According to RPBE//rev-vdW-DF2, the reaction IrCp(CO)2* → IrCp(CO)* + CO* on Ir(211) precovered with 7.7 O per nm² (cell cross-section 1.82 nm^2) has a transition-state energy referenced to the vapour-phase reactant of 0.97 eV and a ΔE_TS relative to the clean surface (gas-phase reference for both) of 3.58 eV.
At the rev-vdW-DF2 level, the reaction Rh(CH2CHCHCH2)(Cp)* → Rh(CH2CHCHCH)(Cp)* + H* on Rh(111) precovered with 12.7 H per nm² (cell cross-section 1.57 nm^2) (remark: this method missed its lab check on clean surfaces' barriers) shows a transition-state energy referenced to the vapour-phase reactant of -0.81 eV.
At the optB88-vdW//rev-vdW-DF2 level, the reaction CH3OH* → CH3* + OH* on Mo(110) precovered with 3.6 PF3 per nm² (1.12 nm² cell) (remark: the same calculation in rev-vdW-DF2 missed its lab check on clean surfaces' barriers; any barrier to entering the layer is left out) shows a transition-state energy referenced to the vapour-phase reactant of -0.18 eV.
At the rev-vdW-DF2 level, the reaction CH3OH* → CH2OH* + H* on Ru(10-15) precovered with 1.2 dmpd per nm² (1.69 nm² cell, dmpd: 2,4-dimethylpentadienyl) (remark: this method missed its lab check on clean surfaces' barriers; any barrier to entering the layer is left out) shows a transition-state energy referenced to the vapour-phase reactant of -0.42 eV.